Calculated properties

compound, space group, system, functional, result
silver antimonate, "Pnn2, No. 34", "element: Ag, temperature: 600, vacancies: 0", "PET-MAD corrected by r²SCAN, by classical dynamics", "logarithm of the silver tracer diffusion coefficient D* (or its upper limit) in the pristine crystal at 600 K -5.06 log₁₀ of cm²/s; log₁₀ Ag-ion conductivity (or upper bound) of the defect-free crystal at 600 K from MD with a DFT-corrected potential -0.10 S/cm; Ag diffusion activation energy Ea (pristine crystal, MD with a DFT-corrected MLIP) 0.11 eV"
Cs2Rb2BaSrTh2O8, "P2, No. 3", -, G0W0@r²SCAN, bandgap calculated with G0W0 5.28 eV